Compound, Space group, System, Theory, Result
orthorhombic MnAlSi, "Pnma, orthorhombic", -, PBEsol, lattice constant a 6.024 Å; lattice constant b 3.024 Å; lattice constant c 7.812 Å; density 5.134 g/cm³; mean distance to the nearest neighbour 2.435 Å; shortest distance between two atoms 2.423 Å
tetragonal La4YSe5, "I4/mmm, tetragonal", -, r²SCAN, lattice constant a 4.273 Å; lattice constant c 30.23 Å; density 6.254 g/cm³; mean distance to the nearest neighbour 2.981 Å; shortest distance between two atoms 2.879 Å
SnS2, R-3m, "Ti substituting for Sn (site 1 of 2), 1 in 12", r2SCAN+rVV10, lattice constant a 3.649 Å; lattice constant c 53.56 Å; mean distance from the doped site to its 6 nearest neighbours 2.482 Å; change in volume per atom -0.948 %
PdNiGe, P4/nmm, "Si substituting for Ge, 1 in 8", r²SCAN, lattice constant a 3.600 Å; lattice constant c 6.196 Å; mean distance from the doped site to its 9 nearest neighbours 2.443 Å; change in volume per atom -0.842 %
FeGe2, I4/mcm, "Pd substituting for Ge, 1 in 16", r²SCAN, lattice constant a 5.952 Å; lattice constant c 4.880 Å; mean distance from the doped site to its 15 nearest neighbours 2.887 Å; change in volume per atom 0.344 %
hcp Fe, "P63/mmc, hexagonal", -, r²SCAN, lattice constant a 2.433 Å; lattice constant c 3.847 Å
orthorhombic Zr3Ti5N8, "F222, orthorhombic", "B incorporated on the N sublattice (site 2 of 5), substituted fraction x = 1/16", r²SCAN, lattice constant a 6.236 Å; lattice constant b 6.236 Å; lattice constant c 17.58 Å; mean distance from the doped site to its 6 nearest neighbours 2.186 Å; change in volume per atom 1.070 %
orthorhombic Ti2Br5I, "Amm2, orthorhombic", -, r2SCAN+D3(BJ), lattice constant a 6.030 Å; lattice constant b 11.46 Å; lattice constant c 6.871 Å; density 4.352 g/cm³; mean distance to the nearest neighbour 2.579 Å; mean distance from Ti to its 7 nearest neighbours 2.618 Å